Simulation summary

1. N2SiTa3 (10-14) (space group P6_3/mmc, #194): r2SCAN surface energy 1.42 J/m2
2. Al2O7Sb2Sr (10-14) (space group R32, #155): r2SCAN+rVV10 surface energy 1.05 J/m2
3. AlNV2 (10-10) (space group P6_3/mmc, #194): r2SCAN surface energy 1.87 J/m2
4. Cd3HoPb (100) (space group Imma, #74): r2SCAN surface energy 0.68 J/m2